Relaxed structures from a DFT study of interstitial Ga at the perfect 60° dislocation in Si (Fd-3m)

They can include metastable forms and reference structures, such as a clean host or a free molecule. Learned potentials proposed many of the starting structures, and made any amorphous part.

The defect in the dipole's cell (GaSi576, charge -1), relaxed in r2SCAN:
577
Lattice="18.2425 -18.9558 -1.0481 21.6862 18.9558 0.6063 0 0 15.3992" pbc="T T T"
Si 23.816 -0.412 -0.164
Si 17.629 -2.762 -0.057
Si 25.948 0.445 -0.148
Si 19.836 -16.197 0.003
Si 22.117 -15.395 0.018
Si 15.479 -3.598 0.008
Si 22.109 -3.562 -0.022
Si 24.318 -2.746 0.006
Si 15.495 -15.435 0.056
Si 15.647 -13.084 0.126
Si 22.283 -13.029 0.07
Si 24.554 -12.267 0.113
Si 17.852 -12.25 0.083
Si 17.896 -9.891 0.103
Si 24.6 -9.874 0.113
Si 20.106 -9.084 0.082
Si 13.501 -6.836 0.141
Si 20.052 -6.722 0.054
Si 26.847 -6.655 0.136
Si 15.643 -5.952 0.086
Si 22.264 -5.926 0.057
Si 11.296 -3.18 0.141
Si 13.543 -9.155 0.169
Si 26.855 -9.078 0.175
Si 29.101 -5.775 0.207
Si 29.101 -3.327 0.168
Si 11.343 -9.887 0.333
Si 10.891 -0.932 0.328
Si 31.538 -2.642 0.355
Si 9.126 -6.144 0.474
Si 38.808 -0.429 0.507
Si 32.242 -0.336 0.45
Si 34.517 0.393 0.515
Si 6.91 -6.785 0.593
Si 9.14 -3.858 0.583
Si 4.981 -2.74 0.749
Si 34.96 2.728 0.716
Si 30.8 3.832 0.883
Si 33.029 6.762 0.869
Si 5.429 -0.405 0.963
Si 7.705 0.313 1.034
Si 1.149 0.419 0.967
Si 30.812 6.12 0.986
Si 8.402 2.621 1.132
Si 28.597 9.864 1.125
Si 29.062 0.875 1.275
Si 28.647 3.136 1.304
Si 10.843 3.289 1.343
Si 10.844 5.742 1.299
Si 26.446 6.797 1.29
Si 13.088 9.055 1.321
Si 26.401 9.121 1.279
Si 24.295 13.074 1.337
Si 17.677 5.911 1.429
Si 24.296 5.935 1.376
Si 13.095 6.631 1.363
Si 19.888 6.71 1.423
Si 19.835 9.073 1.393
Si 15.342 9.858 1.372
Si 22.044 9.883 1.363
Si 22.089 12.242 1.385
Si 15.389 12.252 1.37
Si 17.66 13.017 1.408
Si 24.447 15.426 1.41
Si 15.624 2.724 1.497
Si 22.306 2.747 1.534
Si 17.832 3.546 1.513
Si 24.455 3.582 1.459
Si 17.83 15.383 1.458
Si 20.11 16.19 1.468
Si 13.977 -0.459 1.677
Si 20.534 -0.415 1.734
Si 16.117 0.387 1.668
Si 22.707 0.406 1.744
Si 27.167 -0.314 1.793
Si 18.77 -15.396 1.939
Si 18.758 -3.568 1.886
Si 14.377 -2.809 1.927
Si 20.942 -2.761 1.879
Si 16.538 -16.241 1.96
Si 18.94 -13.037 1.997
Si 21.177 -12.233 1.995
Si 21.226 -9.867 2.007
Si 16.801 -9.098 2.034
Si 23.463 -9.079 2.027
Si 16.741 -6.745 2.012
Si 23.424 -6.701 1.994
Si 18.925 -5.928 1.971
Si 25.658 -5.889 2.037
Si 12.364 -3.907 2.045
Si 25.546 -3.506 1.961
Si 27.787 -2.622 2.024
Si 14.587 -12.265 2.06
Si 14.617 -9.927 2.09
Si 27.978 -9.925 2.118
Si 12.436 -6.19 2.119
Si 30.233 -6.632 2.151
Si 32.519 -5.889 2.246
Si 10.239 -9.164 2.296
Si 32.644 -3.504 2.283
Si 34.987 -2.767 2.344
Si 31.211 0.699 2.295
Si 10.23 -6.863 2.36
Si 35.521 -0.441 2.431
Si 37.782 0.379 2.448
Si 5.861 -5.96 2.541
Si 8.12 -2.95 2.543
Si 5.931 -3.632 2.641
Si 31.769 2.937 2.75
Si 33.975 3.61 2.661
Si 10.844 -0.898 2.774
Si 34.067 5.941 2.765
Si 2.19 -0.393 2.893
Si 4.474 0.413 2.933
Si 8.565 -0.667 2.954
Si 4.96 2.748 2.991
Si 29.718 6.829 2.959
Si 29.699 9.132 3.023
Si 7.303 3.469 3.059
Si 7.426 5.859 3.095
Si 27.547 6.058 3.212
Si 9.712 6.598 3.201
Si 11.966 9.894 3.23
Si 25.311 9.931 3.201
Si 25.341 12.26 3.243
Si 12.151 2.623 3.323
Si 27.638 3.737 3.322
Si 14.287 5.874 3.308
Si 16.52 6.689 3.342
Si 23.19 6.735 3.299
Si 16.481 9.069 3.306
Si 23.134 9.088 3.279
Si 18.718 9.859 3.318
Si 18.768 12.226 3.33
Si 21.006 13.033 3.321
Si 25.556 2.797 3.403
Si 14.397 3.491 3.386
Si 21.176 3.56 3.441
Si 21.008 5.918 3.352
Si 21.182 15.392 3.382
Si 23.422 16.229 3.363
Si 12.689 0.303 3.503
Si 18.994 2.749 3.461
Si 17.226 -0.423 3.637
Si 19.39 0.403 3.633
Si 23.907 -0.394 3.695
Si 26.066 0.484 3.702
Si 22.112 -3.555 3.826
Si 17.639 -2.766 3.801
Si 19.836 -16.194 3.854
Si 15.487 -15.435 3.894
Si 22.113 -15.387 3.868
Si 22.282 -13.023 3.919
Si 17.852 -12.25 3.931
Si 20.107 -9.082 3.931
Si 20.054 -6.718 3.901
Si 15.644 -5.956 3.942
Si 22.267 -5.921 3.905
Si 15.491 -3.601 3.854
Si 11.219 -2.999 3.855
Si 24.326 -2.74 3.853
Si 15.643 -13.08 3.965
Si 24.552 -12.262 3.96
Si 17.896 -9.89 3.952
Si 24.599 -9.871 3.961
Si 13.55 -9.183 4.048
Si 26.854 -9.076 4.023
Si 13.515 -6.872 4.046
Si 26.845 -6.652 3.983
Si 29.094 -5.767 4.045
Si 29.086 -3.316 4
Si 11.343 -9.904 4.188
Si 31.515 -2.649 4.192
Si 32.109 -0.323 4.214
Si 9.136 -6.096 4.313
Si 34.439 0.401 4.325
Si 6.92 -6.752 4.436
Si 9.132 -3.796 4.408
Si 38.814 -0.434 4.361
Si 5.006 -2.742 4.615
Si 34.947 2.728 4.55
Si 33.025 6.743 4.725
Si 1.134 0.425 4.812
Si 30.814 3.791 4.751
Si 30.809 6.089 4.845
Si 5.531 -0.418 4.854
Si 7.876 0.292 4.972
Si 8.435 2.627 4.993
Si 28.6 9.894 4.971
Si 26.423 6.866 5.104
Si 26.393 9.176 5.109
Si 10.858 3.296 5.202
Si 10.85 5.746 5.154
Si 24.293 5.956 5.22
Si 13.099 6.632 5.215
Si 13.09 9.055 5.173
Si 19.834 9.074 5.243
Si 15.344 9.854 5.225
Si 22.044 9.886 5.212
Si 15.392 12.245 5.224
Si 22.091 12.244 5.236
Si 24.302 13.069 5.194
Si 15.614 2.724 5.345
Si 28.716 3.005 5.268
Si 24.446 3.605 5.309
Si 17.674 5.909 5.28
Si 19.886 6.71 5.274
Si 17.662 13.011 5.259
Si 17.833 15.374 5.309
Si 24.463 15.424 5.271
Si 20.109 16.185 5.317
Si 22.304 2.758 5.379
Si 17.828 3.541 5.364
Si 13.845 -0.503 5.499
Si 16.012 0.376 5.503
Si 20.558 -0.409 5.572
Si 22.722 0.417 5.57
Si 18.767 -3.568 5.74
Si 20.951 -2.757 5.731
Si 27.231 -0.324 5.682
Si 16.527 -16.236 5.805
Si 18.766 -15.398 5.789
Si 18.938 -13.039 5.848
Si 21.175 -12.235 5.847
Si 23.422 -6.701 5.845
Si 18.935 -5.927 5.822
Si 12.292 -3.738 5.809
Si 25.544 -3.506 5.813
Si 14.38 -2.811 5.765
Si 14.605 -12.278 5.916
Si 21.224 -9.868 5.858
Si 16.807 -9.095 5.885
Si 23.462 -9.081 5.878
Si 16.751 -6.74 5.863
Si 12.389 -6.063 5.935
Si 25.657 -5.889 5.888
Si 27.789 -2.638 5.877
Si 14.636 -9.952 5.95
Si 27.978 -9.918 5.968
Si 30.231 -6.617 5.997
Si 10.244 -9.144 6.136
Si 32.518 -5.88 6.091
Si 32.645 -3.492 6.123
Si 10.222 -6.841 6.2
Si 34.986 -2.763 6.187
Si 35.485 -0.431 6.247
Si 31.382 0.653 6.203
Si 37.765 0.384 6.284
Si 29.093 0.898 6.299
Si 5.878 -5.952 6.399
Si 8.182 -2.948 6.418
Si 5.975 -3.621 6.506
Si 34.016 3.618 6.519
Si 31.827 2.935 6.611
Si 34.083 5.946 6.618
Si 2.169 -0.391 6.723
Si 4.434 0.425 6.742
Si 4.959 2.753 6.833
Si 29.713 6.853 6.797
Si 8.767 -0.723 6.913
Si 7.303 3.484 6.9
Si 7.425 5.87 6.94
Si 29.703 9.153 6.864
Si 27.505 6.184 7.028
Si 9.712 6.606 7.05
Si 27.578 3.902 7.091
Si 23.193 6.747 7.149
Si 23.137 9.097 7.129
Si 11.965 9.904 7.078
Si 25.32 9.926 7.064
Si 25.355 12.261 7.101
Si 12.153 2.592 7.182
Si 25.557 2.822 7.234
Si 14.394 3.481 7.24
Si 14.284 5.866 7.161
Si 21.013 5.922 7.202
Si 16.517 6.685 7.193
Si 16.479 9.064 7.158
Si 18.716 9.856 7.169
Si 18.766 12.223 7.181
Si 21.002 13.029 7.172
Si 21.174 15.387 7.231
Si 23.408 16.229 7.206
Si 18.999 2.751 7.31
Si 21.182 3.563 7.293
Si 12.753 0.278 7.428
Si 17.224 -0.417 7.452
Si 23.848 -0.388 7.539
Si 19.4 0.404 7.463
Si 25.981 0.487 7.519
Si 17.631 -2.759 7.644
Si 19.837 -16.198 7.704
Si 22.117 -15.394 7.718
Si 15.481 -3.597 7.708
Si 22.118 -3.55 7.678
Si 24.329 -2.727 7.705
Si 15.501 -15.435 7.757
Si 15.649 -13.083 7.827
Si 22.284 -13.028 7.77
Si 24.555 -12.265 7.813
Si 17.854 -12.248 7.784
Si 17.898 -9.888 7.804
Si 24.601 -9.871 7.813
Si 20.109 -9.08 7.782
Si 13.502 -6.833 7.841
Si 20.057 -6.716 7.754
Si 26.848 -6.646 7.834
Si 15.644 -5.95 7.786
Si 22.269 -5.917 7.757
Si 11.297 -3.178 7.841
Si 13.545 -9.152 7.868
Si 26.855 -9.072 7.874
Si 29.099 -5.757 7.9
Si 29.098 -3.301 7.858
Si 11.345 -9.883 8.032
Si 31.539 -2.648 8.047
Si 10.891 -0.93 8.029
Si 32.243 -0.347 8.114
Si 9.127 -6.14 8.175
Si 38.806 -0.429 8.208
Si 34.517 0.393 8.208
Si 6.911 -6.778 8.294
Si 9.141 -3.854 8.284
Si 4.981 -2.74 8.45
Si 34.968 2.727 8.412
Si 30.809 3.841 8.569
Si 33.033 6.766 8.566
Si 5.43 -0.405 8.664
Si 7.705 0.313 8.734
Si 1.148 0.418 8.668
Si 29.067 0.928 8.725
Si 30.815 6.128 8.682
Si 8.402 2.621 8.832
Si 28.597 9.871 8.827
Si 28.646 3.173 8.991
Si 10.843 3.289 9.043
Si 10.844 5.743 8.999
Si 26.428 6.84 8.997
Si 13.088 9.058 9.02
Si 26.392 9.154 8.983
Si 24.296 13.074 9.039
Si 17.678 5.912 9.129
Si 24.288 5.958 9.07
Si 13.095 6.633 9.062
Si 19.888 6.712 9.122
Si 19.835 9.075 9.093
Si 15.342 9.858 9.074
Si 22.044 9.885 9.064
Si 22.089 12.243 9.086
Si 15.389 12.251 9.073
Si 17.66 13.017 9.109
Si 24.447 15.425 9.111
Si 15.625 2.724 9.197
Si 22.312 2.759 9.232
Si 17.832 3.548 9.213
Si 24.454 3.612 9.153
Si 17.83 15.383 9.159
Si 20.11 16.189 9.169
Si 13.977 -0.458 9.377
Si 20.549 -0.406 9.435
Si 16.116 0.388 9.368
Si 22.726 0.419 9.446
Si 27.225 -0.281 9.485
Si 18.772 -15.395 9.64
Si 18.764 -3.563 9.586
Si 14.377 -2.809 9.627
Si 20.949 -2.754 9.58
Si 16.539 -16.24 9.662
Si 18.942 -13.035 9.697
Si 21.179 -12.23 9.695
Si 21.229 -9.863 9.707
Si 16.801 -9.097 9.734
Si 23.467 -9.072 9.727
Si 16.743 -6.743 9.711
Si 23.431 -6.691 9.694
Si 18.928 -5.924 9.671
Si 25.666 -5.874 9.739
Si 12.364 -3.907 9.745
Si 25.56 -3.485 9.663
Si 27.807 -2.598 9.735
Si 14.586 -12.265 9.76
Si 14.617 -9.928 9.79
Si 27.978 -9.922 9.817
Si 30.23 -6.621 9.849
Si 12.436 -6.19 9.819
Si 32.517 -5.883 9.946
Si 31.202 0.711 9.937
Si 10.239 -9.163 9.995
Si 32.641 -3.496 9.984
Si 34.984 -2.765 10.044
Si 10.23 -6.863 10.06
Si 35.511 -0.438 10.132
Si 37.776 0.381 10.149
Si 5.861 -5.959 10.244
Si 8.12 -2.949 10.244
Si 5.931 -3.631 10.342
Si 31.769 2.94 10.439
Si 33.978 3.607 10.355
Si 10.844 -0.898 10.475
Si 34.065 5.939 10.462
Si 2.19 -0.394 10.593
Si 4.474 0.413 10.633
Si 8.565 -0.666 10.655
Si 4.96 2.748 10.691
Si 29.718 6.829 10.656
Si 29.7 9.132 10.722
Si 7.303 3.469 10.759
Si 7.426 5.86 10.794
Si 27.539 6.078 10.898
Si 9.713 6.6 10.9
Si 11.964 9.902 10.927
Si 25.308 9.938 10.913
Si 25.34 12.265 10.95
Si 12.151 2.623 11.023
Si 27.633 3.762 11.011
Si 14.287 5.874 11.007
Si 16.521 6.69 11.042
Si 23.189 6.738 11.002
Si 16.481 9.069 11.007
Si 23.133 9.09 10.981
Si 18.718 9.859 11.019
Si 18.768 12.225 11.031
Si 21.006 13.031 11.023
Si 25.548 2.823 11.089
Si 14.397 3.492 11.085
Si 21.177 3.563 11.139
Si 21.007 5.921 11.053
Si 21.181 15.39 11.084
Si 23.422 16.227 11.065
Si 12.688 0.303 11.203
Si 18.996 2.75 11.159
Si 17.227 -0.423 11.335
Si 19.392 0.404 11.329
Si 23.92 -0.387 11.398
Si 26.082 0.519 11.416
Si 22.12 -3.547 11.526
Si 17.638 -2.767 11.5
Si 19.836 -16.194 11.554
Si 15.487 -15.43 11.594
Si 22.113 -15.386 11.567
Si 22.282 -13.023 11.618
Si 17.853 -12.248 11.631
Si 20.109 -9.079 11.63
Si 20.058 -6.714 11.6
Si 15.641 -5.959 11.641
Si 22.272 -5.915 11.605
Si 15.49 -3.604 11.553
Si 11.219 -3 11.555
Si 24.339 -2.733 11.559
Ga 29.004 0.486 11.56
Si 15.644 -13.077 11.665
Si 24.553 -12.261 11.659
Si 17.897 -9.888 11.652
Si 24.6 -9.87 11.66
Si 13.543 -9.19 11.748
Si 26.855 -9.074 11.722
Si 13.512 -6.878 11.745
Si 26.847 -6.651 11.684
Si 29.088 -3.31 11.709
Si 29.096 -5.766 11.752
Si 11.335 -9.918 11.886
Si 31.509 -2.634 11.891
Si 32.101 -0.3 11.904
Si 9.135 -6.097 12.013
Si 34.44 0.413 12.032
Si 6.92 -6.756 12.136
Si 9.132 -3.798 12.108
Si 38.811 -0.434 12.06
Si 5.006 -2.742 12.316
Si 34.946 2.736 12.252
Si 30.787 3.756 12.441
Si 33.011 6.726 12.423
Si 1.132 0.426 12.511
Si 30.794 6.06 12.542
Si 5.531 -0.417 12.554
Si 7.876 0.292 12.672
Si 8.435 2.627 12.692
Si 28.6 9.89 12.671
Si 26.428 6.852 12.81
Si 26.395 9.165 12.815
Si 28.709 2.877 12.913
Si 10.858 3.297 12.901
Si 10.85 5.747 12.853
Si 24.294 5.95 12.92
Si 13.099 6.634 12.913
Si 13.089 9.058 12.871
Si 19.834 9.072 12.945
Si 15.342 9.857 12.924
Si 22.045 9.882 12.916
Si 15.39 12.249 12.924
Si 22.091 12.242 12.939
Si 24.301 13.069 12.9
Si 15.613 2.724 13.043
Si 24.444 3.6 13.011
Si 17.674 5.907 12.981
Si 19.886 6.708 12.975
Si 17.66 13.013 12.959
Si 17.83 15.376 13.009
Si 24.463 15.424 12.974
Si 20.107 16.186 13.017
Si 22.301 2.757 13.076
Si 17.828 3.54 13.063
Si 13.844 -0.505 13.198
Si 16.011 0.375 13.2
Si 20.556 -0.412 13.266
Si 22.718 0.417 13.268
Si 18.766 -3.57 13.439
Si 20.95 -2.759 13.429
Si 27.239 -0.366 13.447
Si 16.525 -16.235 13.505
Si 18.764 -15.398 13.488
Si 18.937 -13.039 13.547
Si 21.175 -12.236 13.546
Si 23.421 -6.705 13.544
Si 18.934 -5.928 13.521
Si 12.29 -3.742 13.508
Si 25.543 -3.519 13.518
Si 14.378 -2.814 13.464
Si 14.6 -12.281 13.615
Si 14.633 -9.954 13.649
Si 21.224 -9.869 13.557
Si 16.805 -9.097 13.584
Si 23.462 -9.083 13.577
Si 16.75 -6.742 13.562
Si 12.386 -6.068 13.634
Si 25.656 -5.897 13.589
Si 27.793 -2.668 13.602
Si 27.979 -9.918 13.667
Si 30.232 -6.622 13.699
Si 10.239 -9.154 13.835
Si 32.516 -5.872 13.79
Si 32.641 -3.48 13.824
Si 10.219 -6.849 13.898
Si 34.985 -2.759 13.887
Si 31.38 0.653 13.932
Si 35.484 -0.427 13.952
Si 37.764 0.385 13.983
Si 5.878 -5.954 14.098
Si 8.182 -2.949 14.117
Si 5.975 -3.622 14.206
Si 34.004 3.615 14.22
Si 29.097 0.836 14.264
Si 31.809 2.938 14.318
Si 34.077 5.943 14.318
Si 2.168 -0.389 14.421
Si 4.434 0.425 14.441
Si 4.959 2.753 14.532
Si 29.709 6.833 14.495
Si 8.767 -0.724 14.612
Si 7.303 3.484 14.599
Si 7.425 5.87 14.639
Si 29.699 9.137 14.561
Si 27.516 6.115 14.714
Si 9.712 6.606 14.749
Si 27.588 3.814 14.768
Si 23.14 9.088 14.833
Si 11.966 9.902 14.778
Si 25.324 9.915 14.769
Si 25.357 12.253 14.804
Si 12.153 2.591 14.881
Si 25.545 2.787 14.934
Si 14.394 3.481 14.938
Si 14.283 5.866 14.859
Si 21.014 5.917 14.904
Si 16.517 6.685 14.893
Si 23.198 6.734 14.853
Si 16.478 9.064 14.857
Si 18.715 9.856 14.869
Si 18.765 12.222 14.881
Si 21.001 13.029 14.872
Si 21.173 15.387 14.93
Si 23.407 16.231 14.906
Si 18.997 2.748 15.009
Si 21.18 3.558 14.992
Si 17.221 -0.419 15.149
Si 12.754 0.277 15.127
Si 19.397 0.401 15.159
